Calculated properties

When Cs2 O6 Pd1 Se2 (C2/m, No. 12) is calculated with r2SCAN shifted to the HSE06 gap, the lowest photon energy with direct absorption coefficient α_dir ≥ 1 μm⁻¹ is 3.67 eV, the calculated absorption threshold measured from the band-gap energy is 0.28 eV, the lowest photon energy with direct absorption coefficient α_dir ≥ 10 μm⁻¹ is 3.96 eV, the direct-transition absorption coefficient α(589 nm) is 0.00 per μm and the theoretical maximum power conversion efficiency of a 0.5 μm thick solar cell from direct absorption is 0.9 %.
We ran DFT-r2SCAN on Au1 Ni3 Si4 Y2 (P-4m2, No. 115) and found that its σ_abs/V for a small spherical nanoparticle in water at λ = 400–700 nm is 17 μm²/μm³ and its σ_abs/V for a small spherical nanoparticle in water at λ = 700–1350 nm is 7.6 μm²/μm³.